First-principles data

crystal; symmetry; theory; result; experiment
SiZrO4; P-4m2; PBEsol; "mass per unit volume 5.065 g/cm^3; avg. NN distance rNN 1.887 angstrom; cell length a 3.324 angstrom; c-axis lattice parameter 5.439 angstrom; average of the 4 shortest interatomic distances from the Si site 1.822 angstrom"; SiZrO4 (phase not stated): density = 4.7 g/cm³
hexagonal ordered Hg0.5Mg0.5Te; P63mc; PBE; "mass per unit volume 5.593 g/cm^3; avg. NN distance rNN 2.837 angstrom; cell length a 4.669 angstrom; c-axis lattice parameter 15.10 angstrom; average of the 4 shortest interatomic distances from the Mg site 2.826 angstrom"; -
Pb3Zn3S2Se4; P4mm; r2SCAN; "mass per unit volume 6.780 g/cm^3; avg. NN distance rNN 2.530 angstrom; cell length a 4.134 angstrom; c-axis lattice parameter 17.16 angstrom; average of the 6 shortest interatomic distances from the Zn site 2.825 angstrom"; -
monoclinic AuPTe2O8; P2; PBEsol; "mass per unit volume 5.493 g/cm^3; avg. NN distance rNN 1.790 angstrom; cell length a 5.297 angstrom; lattice constant b 6.184 angstrom; c-axis lattice parameter 5.640 angstrom; angle β between the conventional lattice vectors a and c 90.42 °"; -
rhombohedral Zr2FePt3; R-3m; PBEsol; "mass per unit volume 13.93 g/cm^3; avg. NN distance rNN 2.677 angstrom; cell length a 5.272 angstrom; c-axis lattice parameter 12.24 angstrom; average of the 16 shortest interatomic distances from the Zr site 3.071 angstrom"; -
orthorhombic SbNbCl4I4; Cmmm; PBE+D3(BJ); "mass per unit volume 4.553 g/cm^3; avg. NN distance rNN 2.572 angstrom"; -
cubic Ti4Co3Ni5Sn4; P-43m; PBE; "mass per unit volume 8.304 g/cm^3; avg. NN distance rNN 2.626 angstrom; cell length a 6.103 angstrom; average of the 14 shortest interatomic distances from the Ti site 2.818 angstrom"; -
orthorhombic Ag2ZnSnTe4; Ama2; PBEsol; "mass per unit volume 6.028 g/cm^3; avg. NN distance rNN 2.666 angstrom; cell length a 8.941 angstrom; lattice constant b 8.923 angstrom; c-axis lattice parameter 12.57 angstrom"; -